{"compound": "wurtzite gallium(III) nitride", "space_group": "P6₃mc", "system": "Be_Ga–Be_Ga pair, charge -1, spin 1/2, about Cs symmetry, nucleus: N with 1 Be at 1.77 Å and 2 Ga at 1.94 Å, with the most spin", "method": "PBEsol on HSE06 geometries", "isotropic part of the nitrogen-14 hyperfine tensor [MHz]": 18.8, "¹⁴N anisotropic hyperfine constant b (A∥ = a + 2b) [MHz]": 30.2, "¹⁴N nuclear quadrupole coupling constant [MHz]": 3.62, "integrated spin magnetization in the atom's Voronoi volume [electrons]": 0.666}